Q: What does DFT-LDA give for InBiGaAlSb<sub>4</sub> [I-4, tetragonal] (remark: doubtful: the cell and its end members may not have kept one structure)?
A: The energy of mixing from In2GaAlSb4 and Bi2GaAlSb4 in the I-42m structure is 25.06 meV/atom.